DFT results

| Formula | Space group | Case | Theory | Result | measured |
|---|---|---|---|---|---|
| orthorhombic Lu2ZrO5 | Pnma | - | DFT (r2SCAN) | density 8.24 g/cm³; energy above competing phases 104 meV/atom; cohesive energy 7.30 eV/atom | - |
| cubic Cu3PS4 | P-43m | spin-unpolarized | DFT (r2SCAN) | density 3.20 g/cm³; cohesive energy 3.51 eV/atom | - |
| monoclinic Cd2AuGaTe2S2 | Cm | - | r2SCAN+rVV10 | density 5.83 g/cm³; energy above competing phases 195 meV/atom; cohesive energy 2.96 eV/atom | - |
| triclinic Zr27Ti26WC54 | P-1 | - | DFT (r2SCAN) | density 6.01 g/cm³; energy above competing phases 61 meV/atom; cohesive energy 7.35 eV/atom; states at Fermi level 0.14 per eV per atom | - |
| Cu8Ga7TcO16 | P1 | - | DFT (r2SCAN) | density 5.99 g/cm³; energy above competing phases 235 meV/atom; cohesive energy 4.45 eV/atom | - |
| CaBi2Te4 | R-3m | - | DFT (r2SCAN) | density 6.44 g/cm³; energy above competing phases 23 meV/atom; cohesive energy 2.97 eV/atom | - |
| tetragonal Ba2SrIn2O6 | I4/mmm | - | DFT (r2SCAN) | density 6.26 g/cm³; energy above competing phases -1 meV/atom; cohesive energy 4.95 eV/atom | - |
| monoclinic RbTaO3 | C2/m | - | DFT (r2SCAN) | density 6.26 g/cm³; cohesive energy 6.27 eV/atom | - |
| monoclinic ordered MgGeAs1.5P0.5 | C2 | - | DFT (r2SCAN) | density 3.90 g/cm³; energy above competing phases 12 meV/atom; cohesive energy 3.26 eV/atom | - |
| monoclinic Y6Te2S3 | C2/m | - | DFT (r2SCAN) | density 5.13 g/cm³; energy above competing phases 75 meV/atom; cohesive energy 5.22 eV/atom; states at Fermi level 0.33 per eV per atom | - |
| cubic Hf3Cd3O | Fd-3m | - | r2SCAN+rVV10 | density 11.92 g/cm³; energy above competing phases 128 meV/atom; cohesive energy 4.61 eV/atom; states at Fermi level 0.46 per eV per atom | - |
| orthorhombic SnO | Cmce | - | vdW-DF3-opt2 | density 6.23 g/cm³; energy above competing phases 121 meV/atom | SnO (tetragonal, P4/nmm): density 6.45 g/cm³ (298 K) |
| tetragonal Li3Pd2Ga | I41/amd | - | DFT (r2SCAN) | density 6.08 g/cm³; energy above competing phases 3 meV/atom; cohesive energy 3.14 eV/atom; states at Fermi level 0.30 per eV per atom | - |
| tetragonal Th2Ga | I4/mcm | - | r2SCAN+rVV10 | density 10.81 g/cm³; energy above competing phases -8 meV/atom; cohesive energy 5.66 eV/atom; states at Fermi level 0.83 per eV per atom | - |
| tetragonal Y4GeS3 | I4/mmm | - | r2SCAN+rVV10 | density 4.93 g/cm³; energy above competing phases -8 meV/atom; cohesive energy 5.91 eV/atom; states at Fermi level 0.30 per eV per atom | - |
| TiGeTe4 | Cmc21 | - | r2SCAN+rVV10 | density 6.17 g/cm³; energy above competing phases 8 meV/atom; cohesive energy 3.60 eV/atom | - |
| monoclinic Sr2IrNbO6 | C2/m | - | DFT (r2SCAN) | density 7.32 g/cm³; energy above competing phases 4 meV/atom; cohesive energy 6.04 eV/atom | - |
| orthorhombic Rb2ZnAlF7 | Imma | - | DFT (r2SCAN) | density 4.13 g/cm³; energy above competing phases 37 meV/atom; cohesive energy 4.38 eV/atom | - |
| ErBiO3 | Ibca | no spin | DFT (r2SCAN) | density 8.96 g/cm³ | - |
| rhombohedral VCo2Ga4 | R-3m | - | DFT (r2SCAN) | density 7.88 g/cm³; energy above competing phases 52 meV/atom; cohesive energy 3.83 eV/atom; states at Fermi level 0.50 per eV per atom | - |
| K2CuAsSe4 | Fddd | - | DFT (r2SCAN) | density 3.88 g/cm³; energy above competing phases 41 meV/atom; cohesive energy 3.00 eV/atom | - |
| Ba3BiN | P63/mmc | - | r2SCAN+rVV10 | density 6.30 g/cm³; energy above competing phases -150 meV/atom; cohesive energy 3.89 eV/atom | - |
| LiCu2PSe4 | I-42m | - | r2SCAN+rVV10 | density 4.78 g/cm³; energy above competing phases 15 meV/atom; cohesive energy 3.46 eV/atom | - |
| Fe13Zn3 | Amm2 | - | DFT (r2SCAN) | density 7.93 g/cm³; energy above competing phases 26 meV/atom; cohesive energy 4.05 eV/atom; states at Fermi level 0.61 per eV per atom | - |